{"formula": "a-GaZnO (Ga:Zn = 1:5)", "case": "O atom (bonded to 4 Zn; 3.75 Å from the defect) at an O vacancy (charge 0; the missing O was bonded to 1 Ga and 2 Zn; nearest metals Zn at 1.6 Å, Zn at 1.6 Å, Ga at 2.4 Å, Zn at 2.7 Å and Zn at 2.8 Å)", "xc": "LAK on r2SCAN geometries", "remark": "such values missed their lab check; a learned potential made the glass", "¹⁷O quadrupole coupling constant (C_Q) [MHz]": 2.24}
{"formula": "amorphous 5:1:3 indium-gallium-zinc oxide", "case": "O atom (bonded to 3 In and 1 Zn at 2.03 to 2.22 Å), quenched structure 6, no defects", "xc": "r2SCAN with semicore states", "remark": "such values missed their lab check; a learned potential made the glass", "¹⁷O quadrupole coupling constant (C_Q) [MHz]": -1.33}
{"formula": "glassy InGaZnO4", "case": "O atom (neighbours In at 2.08 Å (which has 5 O), In at 2.12 Å (4 O), In at 2.38 Å (4 O); H at 2.25 Å; 2.16 Å from the defect) at an O vacancy with one H 3.5 Å away (charge -1; as H on metal; the missing O was bonded to 3 In and 1 Ga; the metals nearest to the vacant site are In at 1.6 Å, In at 1.8 Å, In at 2.2 Å, Zn at 3.5 Å and Ga at 3.6 Å)", "xc": "LAK on r2SCAN geometries", "remark": "such values missed their lab check; a learned potential made the glass; metals trap two of the electrons, and in HSE06 such forms are almost never as stable as charge +1", "¹⁷O quadrupole coupling constant (C_Q) [MHz]": 4.70, "asymmetry parameter η of the electric field gradient tensor": 0.34}
{"formula": "amorphous 3:2:1 indium-gallium-zinc oxide", "case": "O atom (bonded to 1 In, 1 Ga and 1 Zn; 3.26 Å from the defect) at an O vacancy holding one H (charge +1; as H on metal; the missing O was bonded to 1 In, 1 Ga and 1 Zn; nearest metals Ga at 1.8 Å, Zn at 1.9 Å, In at 2.3 Å, Ga at 3.2 Å and Ga at 3.5 Å)", "xc": "LAK on r2SCAN geometries", "remark": "such values missed their lab check; a learned potential made the glass", "¹⁷O quadrupole coupling constant (C_Q) [MHz]": 3.61}
{"formula": "amorphous In-Ga oxide (In:Ga = 1:5)", "case": "O atom (bonded to 3 Ga; 3.74 Å from the defect) at interstitial H (charge +1; as a hydroxyl; nearest metals Ga at 2.4 Å, Ga at 2.5 Å, In at 2.5 Å, Ga at 2.7 Å and Ga at 3.3 Å)", "xc": "HSE06 on r2SCAN geometries", "remark": "such values missed their lab check; a learned potential made the glass", "¹⁷O quadrupole coupling constant (C_Q) [MHz]": 6.71}
{"formula": "amorphous Ga2O3", "case": "O atom (bonded to 4 Ga; 2.78 Å from the defect) at an O vacancy holding one H (charge -1; as H on metal; the missing O was bonded to 3 Ga; nearest metals Ga at 1.4 Å, Ga at 1.5 Å, Ga at 2.6 Å, Ga at 2.8 Å and Ga at 3.4 Å)", "xc": "LAK on r2SCAN geometries", "remark": "such values missed their lab check; a learned potential made the glass; the structure isn't a minimum in HSE06; metals trap two of the electrons", "¹⁷O quadrupole coupling constant (C_Q) [MHz]": -1.93}
{"formula": "amorphous In-Zn oxide (In:Zn = 5:1)", "case": "O atom (bonded to 1 In and 3 Zn at 1.97 to 2.09 Å), defect-free, quenched sample 3", "xc": "LAK on r2SCAN geometries", "remark": "such values missed their lab check; a learned potential made the glass; the sign means little, as η is near 1", "¹⁷O quadrupole coupling constant (C_Q) [MHz]": 2.63}
{"formula": "a-GaZnO (Ga:Zn = 1:2)", "case": "O atom (bonded to 2 Ga and 1 Zn; 3.37 Å from the defect) at an O vacancy holding two H (charge +2; as one H on metal and a hydroxyl; the missing O was bonded to 2 Ga and 1 Zn; nearest metals Ga at 1.9 Å, Ga at 1.9 Å, Ga at 2.9 Å, Zn at 3.0 Å and Zn at 3.3 Å)", "xc": "LAK on r2SCAN geometries", "remark": "such values missed their lab check; a learned potential made the glass", "¹⁷O quadrupole coupling constant (C_Q) [MHz]": 4.55}
{"formula": "amorphous In-Ga-Zn oxide (In:Ga:Zn = 1:1:2)", "case": "O atom (bonded to 1 In, 2 Ga and 1 Zn; to 2 Ga and 1 Zn without the defect; 2.90 Å from the defect) at interstitial H (charge +1; as a hydroxyl; nearest metals Zn at 2.4 Å, Zn at 2.4 Å, Zn at 2.5 Å, In at 2.7 Å and Zn at 2.8 Å)", "xc": "LAK on r2SCAN geometries", "remark": "such values missed their lab check; a learned potential made the glass; includes a lasting rearrangement of the glass; the sign means little, as η is near 1", "¹⁷O quadrupole coupling constant (C_Q) [MHz]": -2.84}
{"formula": "amorphous 1:4:1 indium-gallium-zinc oxide", "case": "O atom (bonded to 1 In and 2 Ga; 2.57 Å from the defect) at interstitial H (charge +1; as a hydroxyl; nearest metals Ga at 2.4 Å, In at 2.8 Å, Ga at 2.8 Å, Ga at 3.0 Å and In at 3.1 Å)", "xc": "r2SCAN", "remark": "such values missed their lab check; a learned potential made the glass", "¹⁷O quadrupole coupling constant (C_Q) [MHz]": 5.62, "asymmetry parameter η of the electric field gradient tensor": 0.33}
{"formula": "a-InGaO (In:Ga = 1:1)", "case": "O atom (bonded to 1 In and 2 Ga; 2.85 Å from the defect) at an O vacancy holding one H (charge -1; as H on metal; the missing O was bonded to 2 In and 1 Ga; nearest metals Ga at 1.9 Å, In at 2.3 Å, In at 2.5 Å, In at 3.6 Å and Ga at 3.7 Å)", "xc": "LAK on r2SCAN geometries", "remark": "such values missed their lab check; a learned potential made the glass; it may ionize in a larger cell; metals trap two of the electrons, and in HSE06 such forms are almost never as stable as charge +1", "¹⁷O quadrupole coupling constant (C_Q) [MHz]": 3.80}
{"formula": "amorphous 3:1:2 indium-gallium-zinc oxide", "case": "O atom (bonded to 1 In and 2 Ga; 3.21 Å from the defect) at interstitial H (charge +1; as a hydroxyl; nearest metals Zn at 2.4 Å, Zn at 2.5 Å, Zn at 2.7 Å, Zn at 2.8 Å and Ga at 3.1 Å)", "xc": "r2SCAN", "remark": "such values missed their lab check; a learned potential made the glass", "¹⁷O quadrupole coupling constant (C_Q) [MHz]": 5.69, "asymmetry parameter η of the electric field gradient tensor": 0.38}
{"formula": "amorphous 2:3:1 indium-gallium-zinc oxide", "case": "O atom (bonded to 1 In, 1 Ga and 1 Zn; 2.18 Å from the defect) at interstitial H (charge +1; as a hydroxyl; nearest metals Zn at 2.5 Å, In at 2.7 Å, Zn at 2.7 Å, In at 2.8 Å and Ga at 3.1 Å)", "xc": "LAK on r2SCAN geometries", "remark": "such values missed their lab check; a learned potential made the glass; includes a lasting rearrangement of the glass", "¹⁷O quadrupole coupling constant (C_Q) [MHz]": 5.10}
{"formula": "amorphous 4:2:3 indium-gallium-zinc oxide", "case": "O atom (bonded to 2 In and 2 Ga; 3.68 Å from the defect) at an O vacancy with one H 3.5 Å away (charge -1; as H on metal; the missing O was bonded to 3 In and 1 Zn; the metals nearest to the vacant site are In at 1.9 Å, In at 2.2 Å, In at 2.2 Å, In at 2.4 Å and Zn at 2.9 Å)", "xc": "HSE06 on r2SCAN geometries", "remark": "such values missed their lab check; a learned potential made the glass; it may ionize in a larger cell; metals trap two of the electrons, and in HSE06 such forms are almost never as stable as charge +1", "¹⁷O quadrupole coupling constant (C_Q) [MHz]": 1.81}
{"formula": "a-InGaO (In:Ga = 3:1)", "case": "O atom (bonded to 4 In; 3.65 Å from the defect) at interstitial H (charge +1; as a hydroxyl; nearest metals In at 2.4 Å, In at 2.6 Å, Ga at 2.8 Å, In at 2.8 Å and In at 3.0 Å)", "xc": "LAK on r2SCAN geometries", "remark": "such values missed their lab check; a learned potential made the glass; includes a lasting rearrangement of the glass; the sign means little, as η is near 1", "¹⁷O quadrupole coupling constant (C_Q) [MHz]": -2.59}
{"formula": "a-GaZnO (Ga:Zn = 2:1)", "case": "O atom (bonded to 2 Ga and 2 Zn; 3.57 Å from the defect) at an O vacancy (charge 0; the missing O was bonded to 2 Ga and 2 Zn; nearest metals Zn at 2.1 Å, Ga at 2.2 Å, Ga at 2.2 Å, Zn at 2.3 Å and Ga at 3.5 Å)", "xc": "HSE06 on r2SCAN geometries", "remark": "such values missed their lab check; a learned potential made the glass", "¹⁷O quadrupole coupling constant (C_Q) [MHz]": -3.14}
{"formula": "a-InZnO (In:Zn = 1:1)", "case": "O atom (bonded to 1 In and 2 Zn; 2.92 Å from the defect) at an O vacancy holding one H (charge +1; as H on metal; the missing O was bonded to 1 In and 2 Zn; nearest metals Zn at 1.8 Å, In at 2.1 Å, Zn at 2.4 Å, Zn at 3.4 Å and Zn at 3.5 Å)", "xc": "HSE06 on r2SCAN geometries", "remark": "such values missed their lab check; a learned potential made the glass; the structure isn't a minimum in HSE06", "¹⁷O quadrupole coupling constant (C_Q) [MHz]": 4.75}
{"formula": "amorphous In2O3", "case": "O atom (bonded to 4 In; 3.60 Å from the defect) at two interstitial H from a split H2 (charge 0; as one H on metal and a hydroxyl; the metals nearest to either H are In at 1.7 Å, In at 2.7 Å, In at 2.8 Å, In at 2.9 Å and In at 3.2 Å)", "xc": "r2SCAN", "remark": "such values missed their lab check; a learned potential made the glass; includes a lasting rearrangement of the glass", "¹⁷O quadrupole coupling constant (C_Q) [MHz]": -2.95, "asymmetry parameter η of the electric field gradient tensor": 0.62}
{"formula": "amorphous 1:3:6 indium-gallium-zinc oxide", "case": "O atom (bonded to 2 Ga and 1 Zn; 2.85 Å from the defect) at an O vacancy (charge +2; the missing O was bonded to 1 Ga and 2 Zn; nearest metals Zn at 2.3 Å, Zn at 2.4 Å, Zn at 2.9 Å, Ga at 3.0 Å and Ga at 3.1 Å)", "xc": "r2SCAN", "remark": "such values missed their lab check; a learned potential made the glass; includes a lasting rearrangement of the glass", "¹⁷O quadrupole coupling constant (C_Q) [MHz]": 4.29, "asymmetry parameter η of the electric field gradient tensor": 0.37}
{"formula": "amorphous Ga-Zn oxide (Ga:Zn = 1:1)", "case": "O atom (bonded to 2 Ga and 1 Zn; 3.15 Å from the defect) at an O vacancy (charge +2; the missing O was bonded to 2 Ga and 1 Zn; nearest metals Zn at 1.6 Å, Ga at 2.2 Å, Ga at 2.6 Å, Zn at 3.2 Å and Ga at 3.3 Å)", "xc": "HSE06 on r2SCAN geometries", "remark": "such values missed their lab check; a learned potential made the glass; includes a lasting rearrangement of the glass", "¹⁷O quadrupole coupling constant (C_Q) [MHz]": 4.90}
{"formula": "amorphous In-Zn oxide (In:Zn = 2:1)", "case": "O atom (bonded to 3 In and 1 Zn; 3.62 Å from the defect) at an O vacancy (charge 0; the missing O was bonded to 3 In; nearest metals In at 1.9 Å, In at 2.0 Å, In at 2.5 Å, Zn at 3.0 Å and Zn at 3.1 Å)", "xc": "r2SCAN", "remark": "such values missed their lab check; a learned potential made the glass", "¹⁷O quadrupole coupling constant (C_Q) [MHz]": 3.76, "asymmetry parameter η of the electric field gradient tensor": 0.70}
{"formula": "a-InGaO (In:Ga = 2:1)", "case": "O atom (bonded to 3 In; 1.80 Å from the defect) at interstitial H (charge +1; as a hydroxyl; nearest metals In at 2.5 Å, In at 2.5 Å, In at 2.8 Å, In at 3.0 Å and In at 3.1 Å)", "xc": "r2SCAN", "remark": "such values missed their lab check; a learned potential made the glass; the sign means little, as η is near 1", "¹⁷O quadrupole coupling constant (C_Q) [MHz]": 2.71, "asymmetry parameter η of the electric field gradient tensor": 1}
{"formula": "amorphous In-Ga-Zn oxide (In:Ga:Zn = 2:1:2)", "case": "O atom (neighbours Ga at 1.90 Å (which has 4 O), Zn at 2.02 Å (4 O), In at 2.13 Å (5 O), In at 2.32 Å (5 O); 1.67 Å from the defect) at an O vacancy (charge +2; the missing O was bonded to 2 In, 1 Ga and 1 Zn; nearest metals Ga at 1.6 Å, Zn at 2.1 Å, In at 2.6 Å, In at 2.8 Å and Zn at 3.4 Å)", "xc": "r2SCAN", "remark": "such values missed their lab check; a learned potential made the glass", "¹⁷O quadrupole coupling constant (C_Q) [MHz]": -2.64, "asymmetry parameter η of the electric field gradient tensor": 0.76}
{"formula": "a-GaZnO (Ga:Zn = 5:1)", "case": "O atom (bonded to 3 Ga; 3.23 Å from the defect) at an O vacancy with one H 2.2 Å away (charge -1; as H on metal; the missing O was bonded to 2 Ga and 1 Zn; the metals nearest to the vacant site are Ga at 1.6 Å, Ga at 1.7 Å, Zn at 2.4 Å, Ga at 3.0 Å and Ga at 3.1 Å)", "xc": "r2SCAN", "remark": "such values missed their lab check; a learned potential made the glass; metals trap two of the electrons", "¹⁷O quadrupole coupling constant (C_Q) [MHz]": 5.41, "asymmetry parameter η of the electric field gradient tensor": 0.38}
{"formula": "amorphous 3:1:1 indium-gallium-zinc oxide", "case": "O atom (bonded to 2 In and 2 Ga at 1.86 to 2.20 Å), quenched structure 5, no defects", "xc": "LAK on r2SCAN geometries", "remark": "such values missed their lab check; a learned potential made the glass; the sign means little, as η is near 1", "¹⁷O quadrupole coupling constant (C_Q) [MHz]": -1.64}
{"formula": "a-InZnO (In:Zn = 1:3)", "case": "O atom (bonded to 1 In and 2 Zn; 1.56 Å from the defect) at interstitial H (charge +1; as a hydroxyl; nearest metals Zn at 2.3 Å, Zn at 2.4 Å, In at 2.6 Å, In at 2.8 Å and In at 2.9 Å)", "xc": "LAK on r2SCAN geometries", "remark": "such values missed their lab check; a learned potential made the glass", "¹⁷O quadrupole coupling constant (C_Q) [MHz]": -2.96}
{"formula": "amorphous In-Ga-Zn oxide (In:Ga:Zn = 5:1:6)", "case": "O atom (bonded to 1 In and 2 Ga; 2.87 Å from the defect) at an O vacancy holding one H (charge +1; as H on metal; the missing O was bonded to 2 In and 2 Zn; nearest metals Zn at 2.0 Å, In at 2.1 Å, In at 2.1 Å, Ga at 3.7 Å and Ga at 3.7 Å)", "xc": "HSE06 on r2SCAN geometries", "remark": "such values missed their lab check; a learned potential made the glass; includes a lasting rearrangement of the glass", "¹⁷O quadrupole coupling constant (C_Q) [MHz]": 4.55}
{"formula": "amorphous 1:2:1 indium-gallium-zinc oxide", "case": "O atom (bonded to 2 In, 1 Ga and 1 Zn; 3.98 Å from the defect) at interstitial H (charge +1; as a hydroxyl; nearest metals Zn at 2.3 Å, In at 2.4 Å, Ga at 2.6 Å, In at 2.6 Å and Ga at 2.8 Å)", "xc": "HSE06 on r2SCAN geometries", "remark": "such values missed their lab check; a learned potential made the glass; the sign means little, as η is near 1", "¹⁷O quadrupole coupling constant (C_Q) [MHz]": -2.77}